Within HSE06, monoclinic Lu1 O6 Sc1 Y2 (010) (P2$_{1}$/c) (5.5 Å film) is found to have a calculated band gap of 4.42 eV.
Within PBEsol, orthorhombic Ge1 O3 Zn1 (Ibam) is found to have an electron effective mass m* of 0.31 m_e.
Within LDA, the (0001) surface of Ni3Cu2Al (P-3m1) (6.2 Å film) (remark: doubtful: it includes the strain energy of another functional's geometry) is found to have a γ$_{surf}$ of 2.44 J m-2.
Within SevenNet-l3i5 (machine-learned potential), Ir incorporated on the Pt sublattice in trigonal In3 Pt2 (P$\bar{3}$m1) (1 in 12) is found to have a substitution energy of 0.79 eV.
Within HISS, monoclinic Cu3 O4 Ti1 (010) (Cm) (5.9 Å film) (remark: doubtful: it includes the strain energy of another functional's geometry) is found to have a γ$_{surf}$ of 0.45 J m-2.
Within optPBE-vdW, an isolated sheet of trigonal Ag1 Ga1 P2 Se6 (P$\bar{3}$1c) (1 layer) is found to have an ionization energy of 5.68 eV.
A neutral Zn vacancy in Y4ZnGa3 (Pmm2) (32-atom cell, from the pure elements) was studied in PBEsol, where its formation enthalpy equals 1.52 eV.
Within r2SCAN, the neutral Sb vacancy (site 4 of 4) in monoclinic Al1 As1 In1 Sb1 (Cm) (32-atom cell) is found to have an average outward breathing displacement of the defect's nearest neighbours of -0.237 Å and a maximum atomic displacement in the host lattice of 0.672 Å.
Within r2SCAN, the neutral H vacancy in trigonal H6 K2 Na1 Rh1 (P$\bar{3}$m1) (30-atom cell, from the pure elements) is found to have a formation enthalpy of 1.37 eV.
Within r2SCAN+SOC, the (110) surface of ScAgZnAl (F-43m) (9.1 Å film) is found to have a calculated band gap of 0.00 eV.
orthorhombic Cu1 Rb2 Se4 Ta1 (010) (Fddd) (13.8 Å film) was studied in PBEsol, where its ionization energy equals 4.40 eV.
Fe incorporated on the Rh sublattice in tetragonal Mg3 Rh4 Ti1 (P4/mmm) (1 in 16) was studied in PBEsol, where its substitution energy equals 1.85 eV.
tetragonal Cd1 Ge1 K2 Se4 (I$\bar{4}$2m) was studied in PET-OMat-S (machine-learned potential), where its cell volume per atom equals 29.1 Å³/atom.
Within r2SCAN, C incorporated on the N sublattice (next to 6 Nb) in hexagonal Hf1 N6 Nb3 Ta2 (P$\bar{6}$m2) (1 in 24) is found to have an a-axis length of 2.991 Å, a lattice constant c of 16.71 Å, an average nearest-neighbor distance at the 6-coordinate dopant site of 2.204 Å and a change in average atomic volume of 0.139 %.
BaPb3Mg2F12 (Amm2) was studied in SevenNet-0 (machine-learned potential) (remark: doubtful: the cell and its end members may not have kept one structure), where its enthalpy of mixing ΔH$_{mix}$ from the I4/mmm end members Ba$_{2}$MgF$_{6}$ and Pb$_{2}$MgF$_{6}$ equals -10.85 meV per atom.
Within HSE06, V2In (I4/mmm) is found to have a C33 of 210.5 GPa, a C44 of 116.5 GPa, an isotropic Poisson ratio (VRH) of 0.239, a polycrystalline longitudinal elastic wave velocity v$_{l}$ of 5.982 km s⁻¹, a transverse wave speed c$_{T}$ in a polycrystalline solid of 3.505 km s⁻¹ and an elastic-constant Debye temperature T$_{D}$ of 461.7 K.
Within HSE06, a neutral Pt antisite on the Si site in tetragonal Ca1 Pt2 Si1 Zn1 (P4/nmm) (30-atom cell, from the pure elements) (remark: doubtful: it includes the strain energy of another functional's geometry) is found to have a formation enthalpy of 1.17 eV.
Within PBEsol, tetragonal Au1 Ga1 Se2 (101) (I$\bar{4}$2m) (15.4 Å film) is found to have an electron affinity of 4.41 eV.
monoclinic Cu2 Ge3 O8 (C2/m) was studied in PBEsol (remark: not the ground state; doubtful: the gap is so narrow that the bands may be crossed or inverted), where its calculated band gap equals 0.04 eV.
The (11-20) surface of Cd4ZnSe5 (R3m) (8.5 Å film) was studied in r2SCAN+D3(BJ), where its ionization energy equals 5.99 eV.
Within optB86b-vdW, rhombohedral Ga3 Ge1 Pd4 (R3) is found to have a D(E) averaged from about 0.4 eV below to about 0.4 eV above E$_{F}$ of 0.242 states/eV per atom.
Within r2SCAN, orthorhombic Ag3 F2 Se1 (Immm) is found to have a D(E) averaged from about 0.4 eV below to about 0.4 eV above E$_{F}$ of 0.240 states/eV per atom.
The neutral O vacancy (next to 2 Li and 2 Nb) in orthorhombic Li2 Nb1 O6 Ta1 (Pmm2) (40-atom cell) was studied in r2SCAN50, where its calculated widest DOS gap near the Fermi level E$_{F}$ equals 3.313 eV, its calculated energy gap between occupied and unoccupied states equals 2.166 eV and its largest local spin magnetic moment μ$_{spin}$ equals 0.231 μB.
Zn4STe3 (I-42m) was studied in PBEsol, where its elastic-constant Debye temperature T$_{D}$ equals 247.4 K.
Within PBEsol, Mn2Al3Ga3 (C222) is found to have a transverse wave speed c$_{T}$ in a polycrystalline solid of 3.286 km s⁻¹ and an elastic-constant Debye temperature T$_{D}$ of 454.2 K.
Within PBEsol, monoclinic Al7 Cu2 Ni1 Pt2 (Cm) is found to have an interaxial angle β in the conventional cell of 99.89 degrees.
trigonal Co2 Fe2 Mn1 (P3m1) was studied in GAM, where its D(E) averaged from about 0.4 eV below to about 0.4 eV above E$_{F}$ equals 1.355 states/eV per atom, its spin polarization P close to the Fermi level equals -41.10 % and its largest local spin magnetic moment μ$_{spin}$ equals 2.758 μB.
Within PET-OMat-S (machine-learned potential), a neutral W antisite on the Ru site (next to 2 Mo, 8 Ru and 2 W) in hexagonal Mo3 Ru12 W1 (P$\bar{6}$m2) (48-atom cell, from the pure elements) is found to have a formation enthalpy of 0.51 eV.
A sheet of GeAs2 (Pbam) (1 layer) was studied in PBEsol+D3(BJ), where its ionization energy equals 5.20 eV.
BaPd4SnP2 (P4/mmm) was studied in TASK, where its D(E) averaged from about 0.4 eV below to about 0.4 eV above E$_{F}$ equals 0.503 states/eV per atom.
Te incorporated on the S sublattice in orthorhombic C1 Li1 N1 S1 (Pnma) (1 in 16) was studied in PET-OMAD-S (machine-learned potential), where its substitution energy equals 1.52 eV.
chalcopyrite CuGaS$_{2}$ was studied in DD-PBE0, where its calculated widest DOS gap near the Fermi level E$_{F}$ equals 1.887 eV and its calculated energy gap between occupied and unoccupied states equals 1.887 eV. In experiments on CuGaS2 (I-42d), the band gap is 2.43 eV.